GFN1-xTB (tight binding) gives InAl2GaBP5 (Cm) (remark: doubtful: it includes the strain energy of another functional's geometry) an energy of mixing from InGa3BP5 and InAl3BP5 in the R3m structure of -23.99 meV/atom. r2SCAN meta-GGA gives AlB2Ga5In2P10 (Cm, monoclinic) (remark: doubtful: it includes the strain energy of another functional's geometry) an energy of mixing from InGa3BP5 and InAl3BP5 in the R3m structure of 0.962 meV/atom.